Crystal & Functional & Remark & Result \\
\hline
isolated Al adatom on Ru(0001) under 1.5% biaxial compressive strain & transition-state theory on PBEsol with r²SCAN+rVV10's prefactor & not checked against measurements & single-path hopping rate in the most favourable direction at 25 °C 9.3e+09 s⁻¹; single-path hopping rate in the most favourable direction at 100 °C 3.1e+10 s⁻¹; single-path hopping rate in the most favourable direction at 250 °C 1.2e+11 s⁻¹ \\
Sb monomer on Ta(100) & transition-state theory on PBEsol with r²SCAN+rVV10's prefactor & the same calculation in r2SCAN+rVV10 missed its lab check on barriers & single-path hopping rate in the most favourable direction at 25 °C 5.8e-22 s⁻¹; single-path hopping rate in the most favourable direction at 100 °C 3.7e-15 s⁻¹; single-path hopping rate in the most favourable direction at 250 °C 2.2e-07 s⁻¹; single-path hopping rate in the most favourable direction at 400 °C 0.0043 s⁻¹ \\
Mn monomer on Rh(100) & transition-state theory on r²SCAN+rVV10 & this method missed its lab check on barriers & single-path hopping rate in the most favourable direction at 25 °C 49 s⁻¹; single-path hopping rate in the most favourable direction at 100 °C 7400 s⁻¹; single-path hopping rate in the most favourable direction at 250 °C 2.2e+06 s⁻¹; single-path hopping rate in the most favourable direction at 400 °C 5.3e+07 s⁻¹ \\
Co monomer on Mo(110) with a quarter of the first-layer atoms replaced by Ag & transition-state theory on r²SCAN+rVV10 & not checked against measurements; functionals disagree on its spin; the added element's arrangement is assumed & single-path hopping rate in the most favourable direction at 25 °C 0.013 s⁻¹; single-path hopping rate in the most favourable direction at 100 °C 11 s⁻¹; single-path hopping rate in the most favourable direction at 250 °C 21000 s⁻¹; single-path hopping rate in the most favourable direction at 400 °C 1.5e+06 s⁻¹ \\
Y monomer on Ir(111) & transition-state theory on PBEsol with r²SCAN+rVV10's prefactor & the same calculation in r2SCAN+rVV10 missed its lab check on barriers & single-path hopping rate in the most favourable direction at 25 °C 1.3e+08 s⁻¹; single-path hopping rate in the most favourable direction at 100 °C 9.1e+08 s⁻¹; single-path hopping rate in the most favourable direction at 250 °C 8.3e+09 s⁻¹; single-path hopping rate in the most favourable direction at 400 °C 2.8e+10 s⁻¹ \\
Ga_1 on clean InP(110) & transition-state theory on HSE06//r²SCAN+rVV10 with r²SCAN+rVV10's prefactor & the same calculation in r2SCAN+rVV10 missed its lab check on barriers; only a scale, as the barrier is under 3 kT & single-path hopping rate in the most favourable direction at 250 °C 1.3e+11 s⁻¹; single-path hopping rate in the most favourable direction at 400 °C 2.3e+11 s⁻¹ \\
isolated Pt adatom on Cu(111) under 3% biaxial tensile strain & transition-state theory on PBEsol with r²SCAN+rVV10's prefactor & not checked against measurements; only a scale, as the barrier is under 3 kT & single-path hopping rate in the most favourable direction at 25 °C 1.6e+11 s⁻¹; single-path hopping rate in the most favourable direction at 100 °C 2.6e+11 s⁻¹; single-path hopping rate in the most favourable direction at 250 °C 4.7e+11 s⁻¹; single-path hopping rate in the most favourable direction at 400 °C 6.5e+11 s⁻¹ \\
isolated Ga adatom on H-terminated Si(100)-(2×1) (one H per dimer atom) & transition-state theory on r²SCAN+rVV10 & this method missed its lab check on barriers; only a scale, as the barrier is under 3 kT & single-path hopping rate in the most favourable direction at 250 °C 1.1e+11 s⁻¹; single-path hopping rate in the most favourable direction at 400 °C 2.1e+11 s⁻¹ \\